Simulation summary

AuFrBr3 (I4/mmm) / r2SCAN+rVV10 / E(VB) − E(VB−1) 0.75 eV
ordered TlI0.2Cl0.8 (C2/m) / r2SCAN+rVV10 / E(VB) − E(VB−1) 0.49 eV
SnSiF6 (Fm-3m) / r2SCAN / E(VB) − E(VB−1) 1.73 eV
AuLuS2 (P6_3/mmc) / r2SCAN+rVV10 / E(VB) − E(VB−1) 0.00 eV
C26H32N8O6S2 (P-1) / r2SCAN+rVV10 / E(VB) − E(VB−1) 0.00 eV
InScS2 (P6_3/mmc) / r2SCAN / E(VB) − E(VB−1) 1.25 eV
Ba3P4 (Fdd2) / r2SCAN+rVV10 / E(VB) − E(VB−1) 0.21 eV
Tl2TeS3 (Pnma) / r2SCAN+rVV10 / E(VB) − E(VB−1) 0.31 eV
Sb2O5 (Cmmm) / r2SCAN / E(VB) − E(VB−1) 0.19 eV
C6H7O2P (Pna2_1) / r2SCAN+rVV10 / E(VB) − E(VB−1) 0.00 eV
SnCdCu2Te3Se (Cm) / r2SCAN+rVV10 / E(VB) − E(VB−1) 0.00 eV
BSeF (P3m1) / r2SCAN+rVV10 / E(VB) − E(VB−1) 0.00 eV
C13H9FO3 (P-1) / r2SCAN+rVV10 / E(VB) − E(VB−1) 0.06 eV
HgPbAg2Br6 (R3) / r2SCAN+rVV10 / E(VB) − E(VB−1) 0.00 eV
C12H8Cl2N2O5 (P-1) / r2SCAN+rVV10 / E(VB) − E(VB−1) 0.39 eV
GaRbI2 (R-3m) / r2SCAN+rVV10 / E(VB) − E(VB−1) 0.87 eV
Ruddlesden–Popper TiSmNaO4 (P4/nmm) / r2SCAN / E(VB) − E(VB−1) 0.00 eV
C18H6S3 (P2_1) / r2SCAN+rVV10 / E(VB) − E(VB−1) 0.03 eV
RhRbF4 (C2/c) / r2SCAN / E(VB) − E(VB−1) 0.00 eV
Cs2Si(OH)6 (R-3) / r2SCAN / E(VB) − E(VB−1) 0.00 eV
Na2GePoO6 (P-31c) / r2SCAN / E(VB) − E(VB−1) 0.00 eV
C14H8ClCuN4 (P2/c) / r2SCAN+rVV10 / E(VB) − E(VB−1) 0.00 eV
SiI3 (R-3) / r2SCAN+rVV10 / E(VB) − E(VB−1) 0.01 eV
PaLiO3 (Pnma) / r2SCAN / E(VB) − E(VB−1) 0.17 eV